Compound	Method	Remark	Result
Fm-3m BaF2(110) on Pnma SrRuO3(100)	r2SCAN+rVV10	this method missed its lab check	bulk static dielectric constant of the film material along the film normal 7.33; optical dielectric constant of the film's bulk crystal along the film normal 2.30
cubic RuAl(100) grown on orthorhombic Mg<sub>2</sub>SiO<sub>4</sub>(100)	r2SCAN+rVV10	-	shortest distance across the interface 2.17 Å; interfacial dipole 1.84 eV
NbC on InGaP2(001)	r2SCAN	-	interface energy E<sub>int</sub> 0.46 J m⁻²
monoclinic ScAl<sub>3</sub>N<sub>4</sub>(010) [wurtzite (11-20)] grown on cubic Ge(110)	r2SCAN+rVV10	-	work of separation W<sub>sep</sub> 1.72 J m⁻²; shortest distance across the interface 1.91 Å; interfacial dipole -1.67 eV
Fm-3m VN(100) on Fm-3m PmPo(100)	r2SCAN+rVV10	-	work of separation W<sub>sep</sub> 1.34 J m⁻²; shortest distance across the interface 2.48 Å; contact potential difference 0.49 eV
FeRu/a-Al<sub>2</sub>O<sub>3</sub>	r2SCAN	a learned potential made the glass; this method failed a lab check: effective work function on HfO₂	effective metal work function 4.379 eV
P-6m2 WN(0001) on P2/c ScNbO4(110)	r2SCAN+rVV10	-	shortest distance across the interface 1.95 Å; interfacial dipole 1.69 eV
Nb<sub>3</sub>In on top of AlGaN<sub>2</sub>(10-10)	r2SCAN	-	interface energy E<sub>int</sub> 0.81 J m⁻²
I41/amd HfSiO4(110) on Fm-3m TaN(100)	r2SCAN+rVV10	this method missed its lab check	bulk static dielectric constant of the film material along the film normal 11.4; optical dielectric constant of the film's bulk crystal along the film normal 3.66
tetragonal VNi<sub>3</sub>(112) grown on cubic GeTe(111)	r2SCAN+rVV10	this method failed a lab check: work of separation	work of separation W<sub>sep</sub> 2.17 J m⁻²
MgB2 on Si(111)	r2SCAN with HSE06 band edges	this method failed its lab check	n-type barrier height 0.27 eV; p-type barrier height 0.85 eV
tetragonal InGaP<sub>2</sub>(100) [zincblende (110)] grown on orthorhombic Ag<sub>2</sub>SO<sub>4</sub>(011)	r2SCAN+rVV10	-	work of separation W<sub>sep</sub> 1.25 J m⁻²; shortest distance across the interface 2.22 Å; interfacial dipole -0.23 eV